{"compound": "AlCr3FeMgO8", "space_group": "No. 160", "system": "neutral V_Cr, pure-element reservoirs, 28-atom supercell", "method": "TM", "remark": "not the ground state; doubtful: it includes the strain energy of another functional's geometry", "formation energy [eV]": 3.97}
{"compound": "Zn3Cd4MgO8", "space_group": "No. 156", "system": "neutral O_i, 48-atom supercell", "method": "DFT (r2SCAN)", "largest shift of a host atom [Å]": 0.966}
{"compound": "NiCo3Ru2", "space_group": "No. 156", "method": "DFT-PBEsol", "elastic constant C13 [GPa]": 150.0, "elastic constant C33 [GPa]": 450.9, "elastic constant C44 [GPa]": 110.9, "largest spin moment on one atom [μB]": 1.721, "Poisson's ratio (Hill average)": 0.288, "longitudinal speed of sound in a polycrystal [km/s]": 6.389}
{"compound": "Bi3Pu4Sb", "space_group": "No. 221", "method": "PBEsol+SOC", "calculated band gap [eV]": 0.00}
{"compound": "Au2Pd5Te (100) surface", "space_group": "No. 139", "system": "10.2-Å-thick slab", "method": "DFT (r2SCAN)", "surface energy [J/m2]": 1.19}
{"compound": "Hg3Cd2Se2TeS2", "space_group": "No. 6", "method": "Stillinger-Weber (force field)", "bulk modulus [GPa]": 54}
{"compound": "Ce2N2Se", "space_group": "P-3m1", "system": "(10-11) surface, 9.1 Å film", "method": "DFT (r2SCAN)", "ionization energy [eV]": 2.70}
{"compound": "Al3GaP2As2", "space_group": "No. 160", "method": "DFT (r2SCAN)", "lattice constant a [Å]": 3.940, "lattice constant c [Å]": 38.62}
{"compound": "La4Te3S", "space_group": "No. 166", "method": "hybrid DFT (HSE06)", "density of states within about 0.4 eV of the Fermi level [states/eV per atom]": 0.476}
{"compound": "In2Ga3Al3As8", "space_group": "R3m", "system": "C substituting for As (site 5 of 8), 12.5% C", "method": "DFT (r2SCAN)", "lattice constant a [Å]": 3.984, "lattice constant c [Å]": 79.11, "mean distance from the doped site to its 4 nearest neighbours [Å]": 2.313, "change in volume per atom [%]": -6.319}
{"compound": "CaPdRhGe2", "space_group": "I-4m2", "system": "neutral Rh-on-Ge antisite, 25-atom cell, from the pure elements", "method": "DFT-PBEsol", "formation energy [eV]": 1.31}
{"compound": "ZrGe5N8", "space_group": "I-4", "system": "neutral Ge vacancy (site 2 of 2), 28-atom cell", "method": "vdW-DF-cx", "remark": "doubtful: the cell, or its vacuum, may be too small for this result", "calculated widest gap near the Fermi level [eV]": 1.383, "calculated gap between filled and empty levels [eV]": 0.340}
{"compound": "MnCoGe", "space_group": "P63/mmc", "system": "(10-10) surface, 3.5 Å film", "method": "DFT (r2SCAN)", "density of states within about 0.2 eV of the Fermi level [states/eV per atom]": 0.643, "spin polarisation near the Fermi level [%]": -31.28, "largest spin moment on one atom [μB]": 3.830}
{"compound": "diplutonium trioxide (0001) surface", "space_group": "No. 164", "system": "11.7-Å-thick slab", "method": "DFT (r2SCAN)", "remark": "doubtful", "density of states within about 0.2 eV of the Fermi level [states/eV per atom]": 0.972, "spin polarisation near the Fermi level [%]": 100}
{"compound": "HgCdSSe (11-20) surface", "space_group": "No. 156", "system": "6.4-Å-thick slab", "method": "DFT (r2SCAN)", "ionization energy [eV]": 5.99}
{"compound": "Pt2Ni3Rh3Ag", "space_group": "No. 8", "method": "DFT-PBEsol", "net magnetic moment [μB/atom]": 0.39}
{"compound": "Pt5S2Se6Te2", "space_group": "No. 8", "system": "neutral V_Pt (next to 2 S, 3 Se and 1 Te), pure-element reservoirs, 30-atom supercell", "method": "MACE-MPA-0 (machine-learned potential)", "remark": "doubtful: it includes the strain energy of another functional's geometry", "formation energy [eV]": 1.91}
{"compound": "BaAg2SnS3Se", "space_group": "P1", "system": "P substituting for Se, 1 in 4", "method": "r2SCAN+SOC", "remark": "doubtful: it includes the strain energy of another functional's geometry", "substitution energy [eV]": 1.65}
{"compound": "Ni6Pd (11-20) surface", "space_group": "No. 166", "system": "5.0-Å-thick slab", "method": "DFT-PBEsol", "mean distance to the nearest neighbour [Å]": 2.380, "distance between the film's outermost nuclei [Å]": 4.226, "shortest distance between two atoms [Å]": 2.344}
{"compound": "Sn4As3S", "space_group": "No. 65", "system": "neutral V_As (site 1 of 2), pure-element reservoirs, 32-atom supercell", "method": "SevenNet-l3i5 (machine-learned potential)", "formation energy [eV]": 0.31}
{"compound": "VAgSrTe3 (100) surface", "space_group": "No. 11", "system": "7.6-Å-thick slab", "method": "hybrid DFT (HSE06)", "electron affinity [eV]": 4.18}
{"compound": "A15 triniobium aluminide", "method": "LAK", "volume [Å³/atom]": 18.1}
{"compound": "Nb2W6Mo3", "space_group": "C2/m", "method": "DFT-PBEsol", "lowest optical phonon at the zone centre (negative if imaginary) [cm⁻¹]": 65.25}
{"compound": "Hf3ZrSb2As2", "space_group": "P3m1", "system": "neutral Hf-on-Zr antisite, 32-atom cell, from the pure elements", "method": "DFT-PBEsol", "formation energy [eV]": 0.42}